Simulation summary

ordered Ga2BiAs0.5Sb0.5 in P3m1 | DFT-PBEsol | bulk modulus: 48 GPa
Ta2Co in I4/mcm, -3% (001) biaxial strain, out-of-plane dimension fixed | DFT-PBEsol | calculated band gap: 0.00 eV [experiment: unstrained Ta2Co (C16, I4/mcm): band gap = 0 eV (a metal, no gap)]